DFT results

Rh4Pt6NiRu in P-1, triclinic / HSE12s / density of states within about 0.4 eV of the Fermi level: 0.508 states/eV per atom / spin polarisation near the Fermi level: -39.37 % / largest spin moment on one atom: 2.446 μB